{"compound": "loss of one H atom from adsorbed CH2CH(CH2)O to the Ir(100) surface, leaving CH2CH(CH)O* and H*", "method": "harmonic transition-state theory on optB88-vdW//rev-vdW-DF2", "remark": "the same calculation in rev-vdW-DF2 missed its lab check on barriers", "log10 of the forward rate constant in s⁻¹ (200 °C)": 7.1, "log10 of the forward rate constant in s⁻¹ (300 °C)": 8.2, "log10 of the forward rate constant in s⁻¹ (400 °C)": 8.9, "log10 of the backward rate constant in s⁻¹ (300 °C, per site at unit coverages)": 7.1}
{"compound": "bare θ-TaN(0001), ending in Ta", "system": "surface Ta atom (bonded to H and 3 N; level with the adsorbate-free surface's top heavy atom; one of 3 alike) beside reacted iPrOH (split into C3H7O (on Ta) and H (on Ta)), coverage 1.12 per nm²", "method": "PBEsol ΔSCF on r2SCAN+rVV10 geometries", "remark": "its lab check passed, but had no case like this; the surface is metastable, as it has a lower form; other products may be lower", "core-level Ta 4f7/2 binding-energy shift (relative to the substrate's own line) [eV]": -0.66}
{"compound": "BF3 adsorbed on bare Pt(111)", "system": "coverage 0.94 per nm², intact", "method": "r2SCAN+rVV10", "remark": "this method missed its lab check", "adsorption energy (negative if bound) [eV]": -0.34}
{"compound": "bare NiSi(010), in the setting Pnma, whose b is the shortest axis", "system": "surface Ni atom (bonded to 4 Si, and to 2 C of the adsorbate; 0.3 Å above the adsorbate-free surface's top heavy atom) beside intact adsorbed pyrrole, coverage 0.89 per nm²", "method": "RPBE ΔSCF on r2SCAN+rVV10 geometries", "remark": "its lab check passed, but had no case like this; the thin slab distorts; the surface is metastable, as it has a lower form", "core-level Ni 2p3/2 binding-energy shift (relative to the substrate's own line) [eV]": -0.47}
{"compound": "amorphous In-Ga-Zn oxide (In:Ga:Zn = 1:4:1)", "system": "In atom (with a share of the trapped electrons; neighbours O at 2.10, 2.14, 2.25, 2.34 and 2.59 Å; nearest metal Ga at 2.91 Å; 1.86 Å from the defect) at an O vacancy with one H 2.6 Å away (charge -1; as H on metal; the missing O was bonded to 1 In and 2 Ga; the metals nearest to the vacant site are Ga at 1.4 Å, In at 1.9 Å, Ga at 2.1 Å, Zn at 3.1 Å and Ga at 3.4 Å)", "method": "DFT (r2SCAN)", "remark": "a learned potential made the glass; metals trap two of the electrons, and in HSE06 such forms are almost never as stable as charge +1", "gain of s electrons in the atom's sphere (relative to the same atom without the defect)": 0.05}
{"compound": "reaction AlH3(N(CH3)3)* → AlH3* + N(CH3)3* on Mo(110) precovered with 2.3 acac per nm²", "system": "1.75 nm² cell, acac: acetylacetonate", "method": "rev-vdW-DF2", "remark": "this method missed its lab check on clean surfaces' barriers; it may split as it lands; the layer has a lower arrangement that the search missed; only an estimate, as no saddle converged", "activation barrier from the adsorbed reactant [eV]": 1.36}
{"compound": "zircon-type HfSiO4", "system": "P-La pair (P_Si–La_Hf), charge -1, spin 1/2, about C1 symmetry, nucleus: O with 1 P at 1.68 Å and 2 Hf at 2.11 to 2.18 Å, 1.68 Å from the atom with the most spin", "method": "r2SCAN on HSE06 geometries", "remark": "this charge is never the stable one", "quadrupole coupling eQVzz/h of ¹⁷O [MHz]": -4.21, "net spin on the atom (in its Voronoi cell) [electrons]": 0.154}
{"compound": "MgO", "system": "O monovacancy (V_O), M_tot = 0 μ_B at q = +2, M_tot = 1 μ_B at q = +1", "method": "HSE06 + one-dimensional multiphonon theory", "remark": "other routes probably dominate; such values missed their lab check badly, and real capture can be far faster", "direct multiphonon capture cross-section at 300 K (electron capture at charge +2) [cm²]": 3.1e-23, "direct multiphonon capture cross-section at 150 K (electron capture at charge +2) [cm²]": 1.1e-23, "direct multiphonon capture cross-section at 450 K (electron capture at charge +2) [cm²]": 2.9e-22, "direct multiphonon capture coefficient at 300 K (electron capture at charge +2) [cm³/s]": 6.1e-16, "activation energy of the capture cross-section near 300 K (electron capture at charge +2) [eV]": 0.10, "direct multiphonon capture cross-section at 300 K (hole capture at charge +1) [cm²]": 1.8e-24}
{"compound": "initially bare GaAs(110), after adsorbing 3.0 Cl per nm²", "system": "removal of one surface atom as GaCl3(g), 1.35 nm² cell", "method": "r2SCAN+rVV10", "remark": "not checked against measurements; a rebuilt layer, which a real surface needn't reach; an upper bound", "removal energy (at the easiest site found, with any ligands taken from the surface) [eV]": 4.52}
{"compound": "ordered Ga0.5Al0.5Sb", "space_group": "P-4m2, #115", "system": "W replacing Ga (W_Ga), atomically ordered alloy", "method": "r2SCAN+rVV10 with HSE06 band edges", "remark": "spin-orbit coupling matters here, and is left out; less sure for a partly filled d or f shell", "transition level above valence band (+1/0) [eV]": 0.68, "transition level below conduction band (+1/0) [eV]": 0.41}
{"compound": "bare amorphous Al2O3", "system": "ligand transfer O* + COCl2 → O-COCl* + Cl*, which hands Cl to a top Al atom (originally bonded to 3 O), 1.11 nm² cell", "method": "transition-state theory on HSE06-D3(BJ)//r2SCAN+rVV10", "remark": "not checked against measurements; a higher saddle may lie on the way; one patch of a glass that a learned potential made; the ligand ends on another atom; the saddle covers only a later part of the step", "log10 of the rate constant of crossing the barrier in s⁻¹ (from the adsorbed state, 150 °C)": 5.5, "log10 of the rate constant of crossing the barrier in s⁻¹ (from the adsorbed state, 250 °C)": 6.9, "log10 of the rate constant of crossing the barrier in s⁻¹ (from the adsorbed state, 350 °C)": 7.8}
{"compound": "unpassivated Ta(110) surface", "system": "reaction SiH2Cl* → SiH2* + Cl* (further dissociation; following SiH2Cl2 → SiH2Cl* + Cl*; the grafted Si is bonded to three Ta of the surface), surface cell area 1.23 nm²", "method": "rev-vdW-DF2//r2SCAN+rVV10", "remark": "not checked against measurements; its electronic state is in doubt", "activation barrier [eV]": 0.38}